Calculated properties

compound	space group	system	functional	remark	result	measured
(11-20)-oriented ZnSiP2 surface	P3m1, #156	5.6 Å thin film	GGA-PBE	doubtful	mean density of states in a window of roughly ±0.2 eV centred on EF 0.297 states/eV per atom	-
(100)-oriented SnHfSr2O6 surface	I4/m, #87	8.5 Å thin film	revPBE	-	E_vac − E_CBM 2.96 eV	-
LiAlS2	P3m1	-	B3LYP	-	calculated widest band gap in the vicinity of the Fermi level 3.052 eV; calculated electronic gap between occupied and empty levels 3.052 eV	-
Ga2SeS	-	point defect V_Ga^0 (next to 1 Ga and 3 S) in a sheet, 36-atom supercell	GGA-PBEsol	-	distance between the outermost atomic planes 4.996 angstrom; average outward relaxation of the first-neighbor shell around the defect -0.628 angstrom; maximum host-atom displacement 1.350 angstrom	-
ReFeTh2B8	Amm2, #38	-	r²SCAN	-	volume 11.0 Å^3/atom	-
TiTaWN3	P3m1	neutral Ti vacancy, 24-atom cell	GGA-PBEsol	doubtful: the average over energy may be far from the value at the Fermi level itself, and can even change the other way	mean density of states in a window of roughly ±0.4 eV centred on EF 0.335 states/eV per atom	-
NiCoTiSi2	I-4m2, #119	-	GGA-PBEsol	-	volume 12.5 Å^3/atom	-
AgCu3	P4/mmm, #123	point defect Au_Cu (site 1 of 2), 8.33% Au doping, -2% biaxial strain in the (001) plane	GGA-PBEsol	-	lattice parameter a 3.632 angstrom; c-axis length 3.902 angstrom; average bond length at the dopant site (12 nearest neighbors) 2.679 angstrom; volume change per atom 2.579 %	-
MoSeTe	P3m1	Nb substituting for Mo (site 2 of 4), 8.33% Nb	rev-vdW-DF2	-	lattice parameter a 3.434 angstrom; c-axis length 26.80 angstrom; average bond length at the dopant site (6 nearest neighbors) 2.603 angstrom; volume change per atom 0.080 %	-
IrSn2	Fm-3m	Cd substituting for Sn, 1 in 16	GGA-PBEsol	-	mean density of states in a window of roughly ±0.4 eV centred on EF 0.458 states/eV per atom	-
(010)-oriented Ga2AlB3N6 surface	Cm, #8	8.6 Å thin film	SCAN	doubtful: it includes the strain energy of another functional's geometry	surface energy σ 0.10 J m-2	-
tetragonal SiS2	I-42d	-	PBE0@PBE	-	calculated Eg 4.52 eV	-
Pt2Ti2GeSi	P-4m2, #115	point defect V_Ti^0 (site 1 of 2), (001)-oriented, in-plane biaxial strain of -0.75%, supercell size 48 atoms	GGA-PBEsol	-	average outward relaxation of the first-neighbor shell around the defect -0.085 angstrom; maximum host-atom displacement 0.088 angstrom	-
Nb3Ni8	C2/m	-	MACE-MPA-0 (machine-learned potential)	-	formation energy -0.26 eV per atom	-
WTiN	P3m1, #156	point defect V_Ti^0, 27-atom host supercell, chemical potentials taken from the elemental phases	GGA-PBE	-	formation energy E_f 3.16 eV	-
SnPb2S3	I4/mmm	(110) surface, 8.9 Å film	HSE06@PBE	-	VBM depth below vacuum 4.53 eV	-
ScGaO3	C2/m, #12	-	MACE-MPA-0 (machine-learned potential)	-	formation energy -2.88 eV per atom	-
Ti7HfN4	Amm2, #38	-	r²SCAN	-	lattice parameter a 6.108 angstrom; lattice parameter b 6.984 angstrom; c-axis length 7.130 angstrom	-
GeSi2N4	Cc, #9	point defect Se_N (site 2 of 4), on 1 of 16 sublattice sites	r²SCAN+D3(BJ)	doubtful: it includes the strain energy of another functional's geometry	substitution energy 5.89 eV	-
LiHS	Ama2	neutral Li vacancy, 48-atom cell, from the pure elements	GGA-PBE	doubtful: it includes the strain energy of another functional's geometry	formation energy E_f 3.65 eV	-
InYO3	R32, #155	-	GGA-PBEsol	-	Hill shear modulus 59.69 GPa; isotropic Young's modulus in the Voigt–Reuss–Hill (VRH) scheme 158.9 GPa; stiffness matrix element C11 261.0 GPa; stiffness matrix element C12 137.4 GPa; stiffness matrix element C13 111.0 GPa; stiffness matrix element C33 194.2 GPa	-
Cu3Au-type Zn3Mn	-	-	GGA-PBEsol	not the ground state	magnetic moment 0.64 Bohr magnetons per atom	-
(110)-oriented HgYCsSe3 surface	Cmcm, #63	4.1 Å thin film	rev-vdW-DF2	doubtful: it includes the strain energy of another functional's geometry	surface energy σ 0.55 J m-2	-
MoWTe4	Pmn2_1, #31	-	PBE+D3(BJ)	-	lattice parameter a 3.484 angstrom; lattice parameter b 6.295 angstrom; c-axis length 13.39 angstrom; density ρ 8.934 g/cc; average distance from each atom to its closest neighbor 2.737 angstrom; mean interlayer distance 6.696 angstrom	-
(100)-oriented InFe2Sb surface	P2_1, #4	5.0 Å thin film	GGA-PBE	-	magnetic moment 1.13 Bohr magnetons per atom	-
WNbSe2Te2	P-6m2, #187	point defect Ta_W, on 1 of 4 sublattice sites	rev-vdW-DF2	doubtful	mean density of states in a window of roughly ±0.4 eV centred on EF 0.541 states/eV per atom	-
SnSSe	P2_1/m, #11	free-standing 2D crystal, 1-layer slab	HSE06@PBE	-	calculated direct band gap 1.771 eV	-
Hg2Na	P6/mmm, #191	-	GGA-PBE	-	lattice parameter a 5.173 angstrom; c-axis length 3.339 angstrom; density ρ 9.101 g/cc; average distance from each atom to its closest neighbor 3.104 angstrom; minimum interatomic distance 2.987 angstrom	a = 5.029, c = 3.23 Å (modified AlB2 type), density = 9.94 g/cm³ (modified AlB2 type)
TiMoS2Se2	P-6m2	Cl substituting for S, 1 in 8	PBE+D3(BJ)	-	substitution energy -0.68 eV	-
anatase HfO2	I41/amd	(001) surface, 7.8 Å film	HSE06@PBE	-	VBM depth below vacuum 7.15 eV	-
RuPd2NiGe2	P4/nmm	-	GGA-PBEsol	-	lattice parameter a 3.645 angstrom; c-axis length 12.79 angstrom; density ρ 10.12 g/cc; average distance from each atom to its closest neighbor 2.432 angstrom; minimum interatomic distance 2.365 angstrom	-
ZnAgLi6	R-3m, #166	point defect Ag_Zn^0, 32-atom host supercell, chemical potentials taken from the elemental phases	PET-OMAD-S (machine-learned potential)	-	formation energy E_f -0.17 eV	-